Simulation summary

| crystal | symmetry | functional | result |
|---|---|---|---|
| Cs2HgF5 | P4/mmm | HSE12 | C33 57.98 GPa; C44 4.91 GPa; VRH Poisson's ratio 0.308; isotropic aggregate V_P 2.285 km/s; transverse wave speed c_T in a polycrystalline solid 1.203 km/s; Θ_D (elastic) 138.6 K |
| AgGa2SbSe2 | I-4m2 | GGA-PBEsol | C33 76.43 GPa; C44 26.37 GPa; VRH Poisson's ratio 0.333; isotropic aggregate V_P 3.861 km/s; transverse wave speed c_T in a polycrystalline solid 1.933 km/s; Θ_D (elastic) 218.1 K |
| MgScIrPt | P4mm | GGA-PBEsol | C33 244.1 GPa; C44 80.58 GPa; ħω_p (directional average) 3.327 eV; unscreened plasma energy in the basal plane 2.984 eV; ω_p ∥ c 3.924 eV; ⟨ρλ⟩ (orientational average) 27.10 10⁻¹⁶ Ω m² |
| RbYO2 | P63/mmc | GGA-PBEsol | C33 154.1 GPa; C44 30.01 GPa; VRH Poisson's ratio 0.263; isotropic aggregate V_P 5.444 km/s; transverse wave speed c_T in a polycrystalline solid 3.086 km/s; Θ_D (elastic) 400.2 K |